Simulation summary

* aqueous equilibrium [Bi(C3H4N2)(H2O)7]³⁺ ⇌ [Bi(C3H4N2)(OH)(H2O)4]²⁺ + 2 H2O + H⁺, ligand, in any protonation state: pyrazole: PBE0-D3(BJ)/SMD//B3LYP-D4 with 12 explicit outer waters (remark: the same calculation in ωB97M-V/SMD missed its lab check; the method's mean absolute error on like measurements is 2.2 log units) pKa (25 °C) 1.6
* acid dissociation [Ba(OH)(H<sub>2</sub>O)<sub>7</sub>]⁺(aq) ⇌ [Ba(OH)<sub>2</sub>(H<sub>2</sub>O)<sub>5</sub>](aq) + H<sub>2</sub>O + H⁺(aq): PBE0-D3(BJ)/SMD//B3LYP-D4 with no outer waters and a literature proton hydration energy (remark: the same calculation in ωB97M-V/SMD missed its lab check; the method's mean absolute error on like measurements is 4.1 log units) pKa (25 °C) 17.3
* the aqueous equilibrium [MoO2(C3H3O4)(OH)(H2O)] ⇌ [MoO2(C3H2O4)(OH)(H2O)]⁻ + H⁺, ligand, in any protonation state: malonate: ωB97M-V/SMD//B3LYP-D4 with 12 explicit outer waters (remark: this method missed its lab check; the method's mean absolute error on like measurements is 1.6 log units) pKa (25 °C) -0.4, standard Gibbs free energy change for the reaction at 25 °C -2.2 kJ/mol
* deprotonation of [PtCl(OH)<sub>3</sub>(H<sub>2</sub>O)<sub>2</sub>] to [PtCl(OH)<sub>4</sub>(H<sub>2</sub>O)]⁻ and H⁺ in aqueous solution: PBE0-D3(BJ)/SMD//B3LYP-D4 with 12 explicit outer waters (remark: the same calculation in ωB97M-V/SMD missed its lab check; the method's mean absolute error on like measurements is 2.2 log units) pKa (25 °C) 5.7
* acid dissociation [Co(CH<sub>2</sub>N<sub>5</sub>)(H<sub>2</sub>O)<sub>5</sub>]⁺(aq) ⇌ [Co(CH<sub>2</sub>N<sub>5</sub>)(OH)(H<sub>2</sub>O)<sub>3</sub>](aq) + H<sub>2</sub>O + H⁺(aq), ligand, in any protonation state: 5-aminotetrazolate: ωB97M-V/C-PCM//B3LYP-D4 with no outer waters and a literature proton hydration energy (remark: the same calculation in ωB97M-V/SMD missed its lab check) pKa (25 °C) 8.8
* acid dissociation [BF<sub>2</sub>(OH)<sub>2</sub>]⁻ ⇌ [BOF<sub>2</sub>(OH)]²⁻ + H⁺ in aqueous solution: r2SCAN-D4/SMD//B3LYP-D4 with no outer waters and a literature proton hydration energy (remark: the same calculation in ωB97M-V/SMD missed its lab check; the method's mean absolute error on like measurements is 4.0 log units) pKa (25 °C) 29.2
* deprotonation of aqueous [Co(C<sub>3</sub>H<sub>4</sub>N<sub>2</sub>)(H<sub>2</sub>O)<sub>5</sub>]³⁺ to give [Co(C<sub>3</sub>H<sub>4</sub>N<sub>2</sub>)(OH)(H<sub>2</sub>O)<sub>4</sub>]²⁺ and H⁺, ligand, in any protonation state: pyrazole: ωB97M-V/SMD//B3LYP-D4 with no outer waters and a literature proton hydration energy (remark: this method missed its lab check; the method's mean absolute error on like measurements is 4.1 log units) pKa (25 °C) -7.2, standard Gibbs free energy change for the reaction at 25 °C -41.4 kJ/mol
* acid dissociation [Ga(C<sub>6</sub>H<sub>6</sub>O<sub>7</sub>)(H<sub>2</sub>O)<sub>4</sub>]⁺(aq) ⇌ [Ga(C<sub>6</sub>H<sub>5</sub>O<sub>7</sub>)(H<sub>2</sub>O)<sub>3</sub>](aq) + H<sub>2</sub>O + H⁺(aq), ligand, in any protonation state: citrate: ωB97M-V/SMD//B3LYP-D4 with no outer waters and a literature proton hydration energy (remark: this method missed its lab check; the method's mean absolute error on like measurements is 4.1 log units) pKa (25 °C) -2.7, standard Gibbs free energy change for the reaction at 25 °C -15.7 kJ/mol